Computed values

Mo in Im-3m, cleavage through a sheet of Sn on Mo sites in the (100) plane, 2.52 Sn per nm² or 1 per 4 primitive cells of the plane, neutral cell, cut between atomic planes 1.58 Å apart | PBEsol on rescaled r2SCAN geometries (remark: not checked against measurements; may be of another magnetic state) | rigid ΔW_sep per Sn atom (doped minus pure crystal) -2.71 eV | rigid-block cohesive strength estimated at the separation of maximum traction in r2SCAN 37.0 GPa | peak traction change Δσ_max/σ_max,0 relative to the pure crystal (estimated at the r²SCAN peak opening) -12.4 %